When unstrained GaAs (zincblende, F-43m) is measured, the band gap is 1.4 eV. Within HSE06@PBE, wurtzite GaAs (space group P63mc) (-0.75% uniaxial strain along [11-20]) is found to have a calculated lowest direct bandgap of 1.367 eV.
BaBiNaO6Zr (space group F-43m) (biaxially strained by -0.5% in the (001) plane) was studied in HSE06@PBE, where its calculated energy gap equals 3.24 eV.
SnS2 (space group I-42d) (+1.2% shear strain between [001] and [110]) was studied in DFT-LDA, where its nearest-neighbor distance averaged over all atoms equals 2.399 angstrom, its d_min(Sn–first shell) equals 2.399 angstrom and its largest Sn–ligand distance in the first coordination shell equals 2.403 angstrom.
CNa6S (space group P-6m2) was studied in DFT-LDA (remark: doubtful: it includes the strain energy of another functional's geometry), where its E_f equals 0.18 eV per atom.